First-principles data

When heavily doped CdTe (F-43m) with 1.56% substitution of Te by I ([I] = 2.3×10²⁰ cm⁻³) (regular array of uncharged dopant atoms, r2SCAN+rVV10-optimized cell of the undoped host, spin-orbit effects omitted) is calculated with TASK on r2SCAN geometries (remark: the same calculation in HSE06 missed its lab check), the increase in the optical gap ΔEg,opt (undoped host, rigid bands, equal electron density) is 0.731 eV, the optical effective mass m*_opt from rigidly filling the undoped host's conduction band with as many electrons is 0.298 m_0 and the unscreened plasma energy of the undoped host in the rigid-band approximation at the same electron concentration is 1.02 eV. We ran r2SCAN on Zn-substituted GaSb (F-43m, Ga-site dopant fraction 6.25%, dopant concentration 1.1×10²¹ cm⁻³) (regular array of uncharged dopant atoms, r2SCAN+rVV10-optimized cell of the undoped host, spin-orbit effects omitted) (remark: the same calculation in HSE06 missed its lab check) and found that its band-filling shift of the absorption edge for as many holes in the rigid bands of the dopant-free host is 0.711 eV, its optical effective mass of the undoped host at the same hole concentration in the rigid-band approximation is 0.348 m_0 and its unscreened free-carrier plasma energy from rigid emptying of the undoped host's valence bands to the same hole concentration is 2.09 eV. When 2H-MoTe2 (P63/mmc) with Nb on 4.17% of the Mo sites (5.4×10²⁰ cm⁻³) (bulk layered crystal, periodic array of neutral dopants, at the undoped r2SCAN+rVV10 lattice, no spin-orbit coupling) is calculated with TASK on r2SCAN+rVV10 geometries (remark: the same calculation in HSE06 missed its lab check; the sampled k-points may miss some valleys), the blue shift of the absorption edge is 0.054 eV, the hole Drude effective mass is 1.22 m_0 and the ħω_p is 0.783 eV. We ran LAK on r2SCAN geometries on heavily doped GaAs (F-43m) with 3.12% substitution of Ga by Hg ([Hg] = 6.9×10²⁰ cm⁻³) (non-SOC calculation, ordered array of neutral impurities, host at its undoped r2SCAN lattice constants) (remark: the same calculation in HSE06 missed its lab check) and found that its band-filling shift of the absorption edge for as many holes in the rigid bands of the dopant-free host is 0.415 eV, its optical effective mass of the undoped host at the same hole concentration in the rigid-band approximation is 0.426 m_0 and its unscreened free-carrier plasma energy from rigid emptying of the undoped host's valence bands to the same hole concentration is 1.49 eV. When Se-substituted GaSb (F-43m, Sb-site dopant fraction 6.25%, dopant concentration 1.1×10²¹ cm⁻³) (regular array of uncharged dopant atoms, r2SCAN+rVV10-optimized cell of the undoped host, spin-orbit effects omitted) is calculated with r2SCAN (remark: the same calculation in HSE06 missed its lab check; the sampled k-points may miss some valleys), the optical bandgap increase of the undoped host with as many excess electrons in a homogeneous neutralizing background is 0.699 eV, the electron optical mass in the jellium-doped pure host at equal carrier density is 0.204 m_0 and the unscreened ħω_p (undoped host, same electron count, jellium background) is 2.73 eV. We ran r2SCAN on SnO2 (P42/mnm) with I on 2.08% of the O sites (1.1×10²¹ cm⁻³) (periodic array of neutral dopants, at the undoped r2SCAN lattice, site symmetry m, no spin-orbit coupling) (remark: the same calculation in HSE06 missed its lab check; another form is close in energy, and other methods may prefer it) and found that its increase in the optical gap ΔEg,opt (undoped host, rigid bands, equal electron density) is 1.486 eV, its optical effective mass m*_opt from rigidly filling the undoped host's conduction band with as many electrons is 0.405 m_0 and its unscreened plasma energy of the undoped host in the rigid-band approximation at the same electron concentration is 1.98 eV. When c-Ge (Fd-3m) containing 1.4×10²¹ Mg atoms per cm³ on lattice sites (3.12 at.%) (periodic charge-neutral doping, pristine r2SCAN lattice constants, SOC not included, using the L-valley conduction band edge) is calculated with HSE06 on r2SCAN geometries (remark: this method missed its lab check), the band-filling shift of the absorption edge for as many holes in the rigid bands of the dopant-free host is 1.288 eV, the optical effective mass of the undoped host at the same hole concentration in the rigid-band approximation is 0.357 m_0 and the unscreened free-carrier plasma energy from rigid emptying of the undoped host's valence bands to the same hole concentration is 3.25 eV. When I-substituted ZnSe (F-43m, Se-site dopant fraction 6.25%, dopant concentration 1.4×10²¹ cm⁻³) (non-SOC calculation, ordered array of neutral impurities, host at its undoped r2SCAN lattice constants) is calculated with LAK on r2SCAN geometries (remark: the same calculation in HSE06 missed its lab check; the sampled k-points may miss some valleys), the optical bandgap increase of the undoped host with as many excess electrons in a homogeneous neutralizing background is 1.370 eV, the electron optical mass in the jellium-doped pure host at equal carrier density is 0.412 m_0 and the unscreened ħω_p (undoped host, same electron count, jellium background) is 2.14 eV.